First-principles data

Task: estimate the PBEsol result for Pd2Co3V (#12).
Answer: volume per atom 12 Å^3/atom

Q: What does r2SCAN give for CuNb5B3 (#63)?
A: The E_f is -0.6 eV atom⁻¹.

Q: What does r2SCAN give for TcZn6O8 (#225)?
A: The volume per atom is 10 Å^3/atom.

Q: What does r2SCAN+DMFT at 600 K with a fixed double counting, paramagnetic give for NiCr3Ge4 (#146) (double counting: fixed, bands: r2scan, kelvin: 600)?
A: The calculated paramagnetic-phase band gap from dynamical mean-field theory is 0.0 eV, the maximum persistent local magnetic moment along one axis in the paramagnetic state (DMFT) is 1.17 μ_B and the largest DMFT instantaneous on-site magnetic moment (z component) is 2.34 μ_B.

Q: What does r2SCAN give for NbHf2Co2N5 (#11) (remark: the magnetic order is undecided)?
A: The total magnetic moment per atom is 0.0 μB per atom.

Task: estimate the r2SCAN+rVV10 result for Mn2KS2 (#139).
Answer: volumetric mass density 3.51 g/cc, energy relative to competing phases 107 meV/atom and energy of cohesion 3.86 eV atom⁻¹

Q: What does r2SCAN give for ScMg2Si2 (P63/mmc)?
A: The E_f is -0.2 eV atom⁻¹.

Task: estimate the r2SCAN+rVV10 result for In3CuSb2Te2 (#115).
Answer: E_f -0.3 eV atom⁻¹